First-principles data

Formula	Case	Theory	Remark	Reduction energy of the stoichiometric interface (relative to O2 at 0 K, uncorrected) [eV per O removed]
ferroelectric o-phase (Pca21) ZrO2 (111) layer between two grounded Ru (0001) contacts	6 cation planes thick, hcp Ru strained to fit the film, abrupt single-domain model, polarization counted from cubic fluorite, with 1 O removed for each outermost cation at its top interface, polarized away from the top interface	r2SCAN+rVV10	not checked against measurements; includes any change in the interface's reconstruction	4.15
shorted metal-ferroelectric-metal structure of Pca2_1 Hf0.5Zr0.5O2(001) with O-terminated IrO2(100) as top and bottom electrodes	8 cation planes thick, ordered alloy, rutile IrO2 strained to fit the film, abrupt single-domain model, polarization counted from cubic fluorite, with 1/2 O removed for each outermost cation at its top interface, polarized toward the top interface	LDA on r2SCAN+rVV10 geometries	not checked against measurements; an electrode reconstructed; the film became distorted at an interface; the reference film became distorted at an interface; includes any change in the interface's reconstruction	3.39
ferroelectric orthorhombic (Pca2_1) Hf0.5Zr0.5O2(111) sandwiched between short-circuited Rh(111) electrodes	6 cation planes thick, ordered alloy, fcc Rh strained to fit the film, abrupt single-domain model, polarization counted from cubic fluorite, with 1 O removed for each outermost cation at its top interface, polarized away from the top interface	r2SCAN+rVV10	not checked against measurements; includes any change in the interface's reconstruction	3.73
ferroelectric orthorhombic (Pca2_1) Hf0.5Zr0.5O2(111) sandwiched between short-circuited Ir(111) electrodes	6 cation planes thick, ordered alloy, fcc Ir strained to fit the film, abrupt single-domain model, polarization counted from cubic fluorite, with 1/2 O removed for each outermost cation at its top interface, polarized toward the top interface	PBEsol with a finer k-mesh on r2SCAN+rVV10 geometries	not checked against measurements; includes any change in the interface's reconstruction	2.92